When the reaction Ru(dmbd)(CO)3 → Ru(dmbd)(CO)2* + CO (Ru(dmbd)(CO)3 = tricarbonyl(2,3-dimethylbutadiene)ruthenium) at a full inhibitor layer of (dimethylamino)trimethylsilane (bound by SiMe3(NMe2) + H* → SiC3H9* + C2H7N; 2.8 per nm²), less one molecule per cell, on amorphous SiO2 film surface with an areal OH density of 4.1/nm² (1.45 nm² of surface per supercell) is calculated with rev-vdW-DF2//r²SCAN+rVV10 (remark: not checked against measurements; a spectator ligand has slipped on or left its metal; one patch of a glass that a learned potential made; the slab has a lower form), the overall energy change of reaction from isolated reactants to isolated products is 2.00 eV. When the reaction cyclo[C(CHC)CHCHCHCH]* → CHCHCHC(CH)CHC* on Rh(111) precovered with 4.0 CO per nm² (slab area 1.01 × 10⁻¹⁴ cm² per cell) is calculated with RPBE//rev-vdW-DF2 (remark: not checked against measurements), the reaction energy at infinite separation of the adsorbed species is 0.78 eV. When the elementary step *Al(CH3)3 + *RuCl2(CO)3 → *Al(CH3)3Cl + *RuCl(CO)3 on the Ru(0001) surface is calculated with rev-vdW-DF2 (remark: this method puts whole depositions too far uphill; a bond is so stretched that an adsorbate may be little more than its pieces), the reaction energy at infinite separation of the adsorbed species is -1.16 eV. We ran r²SCAN+rVV10//rev-vdW-DF2 on the reaction AlH(acac)* → Al(acac)* + H* on Ir(111) (acac: acetylacetonate) (remark: this method puts whole depositions too far uphill) and found that its reaction energy at infinite separation of the adsorbed species is 0.11 eV. We ran rev-vdW-DF2 on the reaction Ta(N(CH3)2)2N* → Ta(N(CH3)2)N* + N(CH3)2* on N-terminated ε-TaN(10-11) (remark: this method puts whole depositions too far uphill) and found that its reaction energy at infinite separation of the adsorbed species is 0.36 eV. We ran r²SCAN+rVV10 on the etch step HBr(g) → Br (on 1 Hf) + H (on 1 O) (HBr splitting its H-Br bond, starting over Hf and O) on aminated monoclinic HfO2(001) with 3.8 nm⁻² of bridging NH2 and 3.8 nm⁻² of bridging OH (periodic surface cell, 1.06 nm² in area) (remark: not checked against measurements; the surface is metastable, as it has a lower form) and found that its ΔE from the separated reactants to the product is -1.53 eV. We ran optB88-vdW//rev-vdW-DF2 on the AlH(CH3)I* fragmentation step giving AlHI* + CH3* on a θ-CuAl2(001) slab terminated by Al (remark: this method puts whole depositions too far uphill) and found that its reaction energy at infinite separation of the adsorbed species is 0.26 eV. We ran optB88-vdW//r²SCAN+rVV10 on the reaction O-[C4H12NSi]* + MoO2Cl2 → O-MoOCl2(O[C4H12NSi])* at a full inhibitor layer of bis(dimethylamino)dimethylsilane (bound by SiMe2(NMe2)2 + H* → SiC4H12N* + C2H7N; 2.3 per nm²), less one molecule per cell, on hydroxylated monoclinic ZrO2(-111), with 4.5 bridging OH per nm² (1.33 nm² cell) (remark: not checked against measurements; other bonds change too) and found that its E(adsorbed products) − E(separated reactants) is -0.68 eV. We ran RPBE//rev-vdW-DF2 on the reaction SiBrCl2* → SiBrCl* + Cl* on Si-terminated hexagonal MoSi2(10-11) (remark: not checked against measurements) and found that its reaction energy at infinite separation of the adsorbed species is -0.56 eV. We ran r²SCAN+rVV10//rev-vdW-DF2 on the transfer of one I atom from adsorbed Al(N(CH3)2)I2 to the Al-terminated γ-TiAl(110) surface to leave adsorbed Al(N(CH3)2)I (remark: this method puts whole depositions too far uphill; the slab's lower magnetic state isn't used) and found that its reaction energy at infinite separation of the adsorbed species is 0.00 eV. We ran rev-vdW-DF2 on r²SCAN+rVV10 geometries on the reaction In-O + H2O → In-OH + H-O of one molecule with one In-O bond in amorphous InGaZnO4 network (at one 2.1 Å bond picked for a low product, with the attacked In bonded to 5 O, and the leaving O to 2 In and 2 Zn at angles of 101°, 119° and 128° to the bond) (remark: the same calculation in r2SCAN+rVV10 missed its lab check on reaction energies; a learned potential made the glass; other bonds change too; the search is unsure in glasses with a metal; the molecule falls apart with no barrier; the attacked bond doesn't fully break) and found that its energy change on reaction, starting from the free gas and the gas-free glass (negative when favoured) is -0.43 eV. When the reaction [C5H7O2]* + Ru(C6H6)(chd) → [C5H7O2]Ru(C6H6)* + chd (Ru(C6H6)(chd) = (benzene)(1,3-cyclohexadiene)ruthenium) at a full inhibitor layer of acetylacetone (enol) (bound by Hacac → C5H7O2* + ½ H2; 3.4 per nm²), less one molecule per cell, on bare (100) face of TiN (1.78 nm² of surface per supercell) is calculated with rev-vdW-DF2//r²SCAN+rVV10 (remark: not checked against measurements; a spectator ligand has slipped on or left its metal; the separated products may be too high), the overall energy change of reaction from isolated reactants to isolated products is 2.20 eV. When the reaction NO* → N* + O* on W(110) is calculated with RPBE//rev-vdW-DF2 (remark: not checked against measurements), the reaction energy at infinite separation of the adsorbed species is -3.25 eV. We ran optB88-vdW//r²SCAN+rVV10 on the reaction MoO2Br2 → MoO2Br* + Br* at a full inhibitor layer of acetylacetone (enol) (bound by Hacac + OH* → C5H7O2* + H2O; 3.6 per nm²), less one molecule per cell, on amorphous Al2O3 film surface with an areal OH density of 7.2/nm² (1.11 nm² of surface per supercell) (remark: not checked against measurements; a product has no bond to the surface, and might desorb; one patch of a glass that a learned potential made; the slab has a lower form) and found that its E(adsorbed products) − E(separated reactants) is -1.27 eV. When the reaction Ta(CH3)3Cl2* + Si* → Ta(CH3)3Cl* + SiCl* on Si-terminated TaSi2(10-12) is calculated with RPBE//rev-vdW-DF2 (remark: this method puts whole depositions too far uphill), the reaction energy at infinite separation of the adsorbed species is -0.60 eV. We ran optB88-vdW//rev-vdW-DF2 on the reaction CHNH2* → NH2* + CH* on Mo(111) (remark: not checked against measurements) and found that its reaction energy at infinite separation of the adsorbed species is -1.24 eV. We ran RPBE//rev-vdW-DF2 on the reaction Ru(CH3C(O)CC(CH3)O)* → Ru* + CH3C(O)CC(CH3)O* on Ru/Si-terminated CsCl-type RuSi(110) (remark: this method puts whole depositions too far uphill) and found that its reaction energy at infinite separation of the adsorbed species is 0.32 eV. We ran r²SCAN+rVV10 on the reaction La-O + H2O → La-OH + H-O of one molecule with one La-O bond in amorphous LaAlO3 network (minimum over the sampled bonds of this type) (remark: this method missed its lab check on reaction energies; a learned potential made the glass; the search is unsure in glasses with a metal; the attacked bond doesn't fully break) and found that its energy change on reaction, starting from the free gas and the gas-free glass (negative when favoured) is -1.80 eV. We ran RPBE//rev-vdW-DF2 on SiCl3N(CH3)2* dissociation to SiCl2N(CH3)2* + Cl* on Si-terminated RhSi(011), a MnP-type structure indexed with b < a < c (remark: not checked against measurements) and found that its reaction energy at infinite separation of the adsorbed species is -1.46 eV. When the reaction N-H* + MoO2Cl2 → N-MoO2Cl* + HCl on AlN(0001) surface terminated by NH2 on three quarters of the top Al and by NH3 on the remaining quarter (1.00 nm² of surface per supercell) is calculated with optB88-vdW//r²SCAN+rVV10 (remark: not checked against measurements; other bonds change too; the polar slab has an unscreened field), the overall energy change of reaction from isolated reactants to isolated products is -0.26 eV. We ran PBE0-D3(BJ) on r²SCAN+rVV10 geometries on the reaction Si-N + CH3OH → Si-OCH3 + H-N of one molecule with one Si-N bond in hydrogenated a-SiCN containing 39 atom % H (Si36N22C28H54 supercell) (one representative 1.77 Å bond, attacked Si coordinated by 1 N and 3 C, leaving N by 3 Si at 113° and 119° to that bond) (remark: the same calculation in r2SCAN+rVV10 missed its lab check on reaction energies; the glass is a bond-switching model) and found that its energy change on reaction, starting from the free gas and the gas-free glass (negative when favoured) is 0.54 eV. When the reaction Al(dmap)* → Al* + dmap* on Cu(111) (dmap: 1-dimethylamino-2-propoxide) is calculated with r²SCAN+rVV10//rev-vdW-DF2 (remark: this method puts whole depositions too far uphill), the reaction energy at infinite separation of the adsorbed species is 1.59 eV. We ran RPBE//rev-vdW-DF2 on the reaction ZnCl* + H* → Zn* + HCl* on Co(0001) (remark: this method puts whole depositions too far uphill) and found that its reaction energy at infinite separation of the adsorbed species is 1.74 eV. We ran r²SCAN+rVV10//rev-vdW-DF2 on CO2(ads) → CO(ads) + O(ads) on CoAl(110) with mixed Al/Co termination (remark: not checked against measurements; the slab's lower magnetic state isn't used) and found that its reaction energy at infinite separation of the adsorbed species is -1.60 eV. We ran r²SCAN+rVV10 on the reaction Si-O + HF → Si-F + H-O of one molecule with one Si-O bond in phosphosilicate glass with one P to eight Si (modelled as Si32P4O74) (mean over 3 typical bonds) (remark: this method missed its lab check on reaction energies; the glass is a bond-switching model) and found that its energy change on reaction, starting from the free gas and the gas-free glass (negative when favoured) is -0.05 eV. We ran r²SCAN+rVV10//rev-vdW-DF2 on the β-Mo2N(001) surface reaction Mo(NH)Br(ad) + H(ad) → Mo(NH)(ad) + HBr(ad) (Mo/N termination) (remark: this method puts whole depositions too far uphill; the program warned about an electronic state) and found that its reaction energy at infinite separation of the adsorbed species is 3.06 eV. When the reaction Ti(CH3NCH2)(N(CH3)2)3* → Ti(N(CH3)2)3* + CH3NCH2* on Si-terminated C54-TiSi2(111) is calculated with r²SCAN+rVV10//rev-vdW-DF2 (remark: this method puts whole depositions too far uphill), the reaction energy at infinite separation of the adsorbed species is -0.65 eV. When the etch step (*N)2SiF2 + HF(g) + iPrOH(g) → (*N)SiF3 + *NH + CH3(CH(CH3)(OH))(g) (HF breaking the Si-N back bond, with iPrOH as the proton's relay; once the site has reacted with 1 HF; the site also has a dative bond to *NH2) on β-Si3N4(0001) with NH2 and NH coverages of 6.0 and 6.0 nm⁻² (simulation box with 1.50 nm² in-plane area) is calculated with r²SCAN+rVV10 (remark: not checked against measurements), the relative energy of the separated products (separated reactants = 0) is -0.72 eV and the ΔE (separated reactants → adsorbed products) is -1.31 eV. When *CH2COH → *CHCOH + *H over Ni(111) is calculated with optB88-vdW//rev-vdW-DF2 (remark: not checked against measurements), the reaction energy at infinite separation of the adsorbed species is -0.56 eV. We ran RPBE//rev-vdW-DF2 on CH3CHCHC* → CH2CHCHC* + H* on the Al-terminated Al3Ti(110) surface (remark: not checked against measurements) and found that its reaction energy at infinite separation of the adsorbed species is 0.50 eV. We ran RPBE//rev-vdW-DF2 on the decomposition of the NiI adsorbate to Ni and I adatoms on silicon-terminated NiSi2(111) (remark: this method puts whole depositions too far uphill) and found that its reaction energy at infinite separation of the adsorbed species is 0.03 eV. We ran RPBE//r²SCAN+rVV10 on the etch step (*Si)2(*SiH)SnH + F2(g) → (*Si)(*SiH)SnHF + *SiF (F2 breaking the Sn-Si back bond; Sn in place of the reacting Si atom) on dimerized Si(100)-(2×1) with one terminal Si-H bond per dimer atom (simulation box with 1.18 nm² in-plane area) (remark: not checked against measurements) and found that its reaction energy ΔEr (product relative to isolated reactants) is -5.38 eV.